Computed values

La6NSe3S2 (C2/m, No. 12), neutral vacant La site (site 1 of 2), pure-element reservoirs, 36-atom supercell by DFT (PBEsol) -> defect formation energy 2.84 eV
magnesium telluride (R-3m, No. 166), Te-site As, on 1 of 14 sublattice sites by DSH -> calculated widest gap near the Fermi level 1.902 eV, calculated gap between filled and empty levels 1.354 eV, net spin moment of the cell 1 μB, largest spin moment on one atom 0.413 μB; vs measured: undoped MgTe (phase not stated): band gap 3.6 eV